Simulation summary

According to r²SCAN, orthorhombic YAlGe(0 0 1) surface in Cmcm, No. 63 (top layer Al, then YGe) has a work function Φ of 4.26 eV.

At the r²SCAN level, orthorhombic CaPtSn(0 0 1) surface in Pnma, No. 62 (top layer Ca, then Pt) shows a work function Φ of 3.06 eV.

At the r²SCAN level, orthorhombic Mg₅Ga₂(0 1 0) surface in Ibam, No. 72 (top layer Mg, then Ga) shows a work function Φ of 3.49 eV.

At the r²SCAN level, tetragonal Hf₄CoP(0 0 1) surface in P4/mcc, No. 124 (top layer CoP, then 4 Hf) shows a work function Φ of 4.08 eV.

According to r²SCAN, tetragonal Sr₂Rh₃IrSb₄(1 0 0) surface in P-4m2, No. 115 (top layer SrRh₂Sb₂, then SrRhIrSb₂) has a work function Φ of 3.88 eV.

At the r²SCAN level, the (10-10) surface of MnFeGe in P-3m1 (ending in half a plane of Mn over FeGe) shows a work function Φ of 4.31 eV.

According to r²SCAN, orthorhombic CaGe(0 1 0) surface in Cmcm, No. 63 (top layer Ca, then Ge) has a work function Φ of 1.99 eV.

According to r²SCAN, the (11-21) surface of Ni3N in P6322 (ending in half a plane of N over 3 Ni) has a work function Φ of 5.12 eV.

According to r²SCAN, γ-Nb₄N₃(0 0 1) surface (top layer Nb₂N, then Nb) has a work function Φ of 3.21 eV.

According to r²SCAN, monoclinic V₂W₂Mo₃(1 0 0) surface in C2/m, No. 12 (top layer V, then Mo) has a work function Φ of 3.87 eV.

At the r²SCAN level, monoclinic VMo₂S₄(0 0 1) surface in C2/m, No. 12 (top layer half a plane of S, then Mo) shows a work function Φ of 5.01 eV.

According to r²SCAN, hexagonal ordered Sr₀.₅Ca₀.₅Au₂(0001) surface in P6/mmm, No. 191 (top layer 2 Au, then Ca) has a work function Φ of 4.95 eV.